With r2SCAN+rVV10+SOC, we obtain for Ag$_2$CdGeCl$_6$ [#146] a m$_e$* of 0.88 m_e.

With r2SCAN, we obtain for NaAlSe$_2$ [#166] a theoretical band gap of 2.15 eV.

Calculations on manganese diantimonide [#140] with HSE06 yield a theoretical band gap of 0.00 eV.

Calculations on Mg$_2$Ge$_2$PSb$_3$ [#5] with PBEsol yield a volume of 28.4 Å³ per atom.

With PBEsol, we obtain for HgZn$_3$SSe$_3$ [#8] (remark: without LO-TO splitting) a highest Γ-point phonon frequency of 296 cm-1.

With rVV10, we obtain for ε-molybdic anhydride (-1.5% strain applied along the [001] axis) a wavenumber of the lowest-lying optical phonon at the Brillouin zone centre (negative if imaginary) of 94.96 cm-1.

Calculations on AgZnSbO$_4$ [#82] with HISS yield a theoretical minimum direct band gap of 3.386 eV.

With PET-OMAD-S (machine-learned potential), we obtain for 4H-carborundum [#186] (under an applied pressure of 2.5 GPa) a K$_0$ of 223 GPa. When SiC (4H, P63mc) at ambient pressure is measured, the bulk modulus is 220 GPa (300 K, adiabatic, from measured elastic constants).

With HSE06, we obtain for BaMg$_6$In$_2$ [#123] a near-Fermi-level density of states (DOS, window half-width ≈ 0.2 eV) of 0.347 states/eV per atom.

Calculations on PdNi$_2$Ga [#123] (biaxial ε$_∥$ = +0.8%, (110) plane) with HSEsol yield a theoretical band gap of 0.00 eV.

With PBEsol, we obtain for MoPt2Au2 [P-3m1] a near-Fermi-level density of states (DOS, window half-width ≈ 0.2 eV) of 0.866 states/eV per atom, a Hill-averaged shear modulus G$_H$ of 49.31 GPa, an E$_{Hill}$ of 137.7 GPa, an elastic modulus C$_{11}$ of 328.7 GPa, an elastic modulus C$_{12}$ of 233.6 GPa and an elastic modulus C$_{13}$ of 143.2 GPa.

With r2SCAN, we obtain for anatase-type TaNO (biaxial ε$_∥$ = +1.5%, (001) plane) an ε$_{zz}$ (z normal to the (001) plane) of -2.017 %.